CsTaOBr2Cl2 in C2, No. 5 by SevenNet-0 (machine-learned potential) → shear sound speed (polycrystalline) 1.218 km s⁻¹, Debye temperature (elastic) 128.4 K
ScBiAs2O8 in Pnc2 by SevenNet-0 (machine-learned potential) → shear sound speed (polycrystalline) 2.501 km s⁻¹, Debye temperature (elastic) 362.4 K
BaCuAuF6 in C2, No. 5 by DFT-PBEsol → shear sound speed (polycrystalline) 1.691 km s⁻¹, Debye temperature (elastic) 225.1 K
GaY4N5 in Imm2, No. 44 by DFT-PBEsol → shear sound speed (polycrystalline) 2.321 km s⁻¹, Debye temperature (elastic) 307.6 K
ordered LiBa0.5Sr0.5P in Imm2, No. 44 by PET-OMAD-S (machine-learned potential) → shear sound speed (polycrystalline) 2.919 km s⁻¹, Debye temperature (elastic) 336.3 K
KAgZnSeS in P-1, No. 2 by DFT-PBEsol (remark: doubtful: it relaxed to a cell whose proportions differ from the given one's by over 8%) → shear sound speed (polycrystalline) 1.387 km s⁻¹, Debye temperature (elastic) 159.0 K
Sc4La3GaO12 in P-1, No. 2 by DFT-PBEsol → shear sound speed (polycrystalline) 3.021 km s⁻¹, Debye temperature (elastic) 424.2 K
PdPtNi8 in P4/m, No. 83 by PET-OMat-S (machine-learned potential) → shear sound speed (polycrystalline) 2.687 km s⁻¹, Debye temperature (elastic) 393.7 K
Na3Ag2AuC6 in C2/m, No. 12 by MACE-MPA-0 (machine-learned potential) → shear sound speed (polycrystalline) 2.066 km s⁻¹, Debye temperature (elastic) 257.4 K
Fe2Co2Al in R-3m, No. 166 by DFT-PBEsol → shear sound speed (polycrystalline) 3.650 km s⁻¹, Debye temperature (elastic) 541.9 K
Ta3Ga2B2 in Immm, No. 71 by DFT-PBEsol → shear sound speed (polycrystalline) 3.098 km s⁻¹, Debye temperature (elastic) 436.8 K
La2LuY3Bi6 in C2/m by MACE-MPA-0 (machine-learned potential) → shear sound speed (polycrystalline) 1.889 km s⁻¹, Debye temperature (elastic) 194.3 K
CsSnH2Br in Cm, No. 8 by DFT-HSE06 → shear sound speed (polycrystalline) 0.997 km s⁻¹, Debye temperature (elastic) 106.0 K
ordered Cd0.5Hg0.25Zn0.25Te in Pmm2, No. 25 by N12 → shear sound speed (polycrystalline) 1.616 km s⁻¹, Debye temperature (elastic) 167.8 K
FeIr3 in P2/m, No. 10 by DFT-PBEsol → shear sound speed (polycrystalline) 3.172 km s⁻¹, Debye temperature (elastic) 440.4 K